compound, symmetry, case, method, remark, result
TiSi, Pnma, "N randomly substituted for Si, 6.2 per 100 lattice sites, or 12% of the Si sites", DFT-PBEsol, many defects may have changed form on relaxing, volumetric mass density 4.33 g/cc; volumetric strain with respect to the ideal crystal with an equal number of sites (error bar of at least 0.5 percentage points) -2.0 %
solid Sn(C12H28NP2SeTe)2 (C12H28NP2SeTe has SMILES CC(C)P(=[Se])(N=P([Te-])(C(C)C)C(C)C)C(C)C), -, "molecular crystal, space group P21/c, 4 formula units per primitive cell", rev-vdW-DF2, -, dens. 1.845 g/cc; unique-axis lattice constant 9.966 angstrom
W, Im-3m, "V randomly substituted for W, 6.0 per 100 lattice sites", DFT-PBEsol, -, volumetric mass density 19.0 g/cc; volumetric strain with respect to the ideal crystal with an equal number of sites (error bar of at least 0.5 percentage points) -1.1 %
Ru36Al54O10 in amorphous form, -, melt-quenched, DFT-PBEsol, "its elements have begun to separate, so it may depend on the cell's size; a learned potential made the glass", mass-to-volume ratio m/V 6.22 g/cc
solid In(C13H25N2)(Me)2 (C13H25N2 has SMILES CC(=CC(C)=NC(C)(C)C)[N-]C(C)(C)C), -, "molecular crystal, space group Fdd2, 2 formula units per primitive cell, hypothetical packing copied from the Al analogue", rev-vdW-DF2, "the real compound may be bridged, and far less volatile", "dens. 1.360 g/cc; minimum cell length 8.062 angstrom; second-longest unit-cell edge 17.752 angstrom; largest of the lattice parameters a, b and c 24.177 angstrom"
TiSi2, Fddd, "Re randomly substituted for Ti, 11.9 per 100 lattice sites, or 36% of the Ti sites", DFT-PBEsol, -, volumetric mass density 6.35 g/cc; volumetric strain with respect to the ideal crystal with an equal number of sites (error bar of at least 0.5 percentage points) -3.0 %
solid Mn(C5H5)(C3F4)(CO)2 (C3F4 has SMILES FC(F)=C=C(F)F), -, "molecular crystal, space group P-1, 2 formula units per primitive cell", rev-vdW-DF2, -, dens. 1.947 g/cc; lowest non-acoustic phonon frequency at the Gamma point 31 cm^-1
solid Ga(C9H15O2)3 (C9H15O2 has SMILES CCCCC(C(C)=O)=C(C)[O-]), -, "molecular crystal, space group P-1, 2 formula units per primitive cell, hypothetical packing copied from the Co analogue", rev-vdW-DF2, -, dens. 1.320 g/cc